formula	symmetry	functional	remark	formation energy [eV per atom]
Ta$_2$NiIrPt$_2$Zn$_2$	C222, No. 21	PBEsol	-	-0.49
Hf$_2$TaWC$_4$	Cmmm, No. 65	TPSS	doubtful: it includes the strain energy of another functional's geometry	-0.72